First-principles data

Bi4Se5S (C2/m)
functional: HSE06 hybrid DFT
theoretical smallest valence-to-conduction band separation at the same k-point: 0.75 eV
theoretical band gap with SOC: 0.08 eV
theoretical minimum vertical band gap in the presence of SOC: 0.29 eV